First-principles data

[MN12-SX] HfYSb (No. 129), neutral yttrium on the hafnium site (Y_Hf), cell size N_atoms = 24: DOS within ~0.4 eV of EF = 0.601 states/eV per atom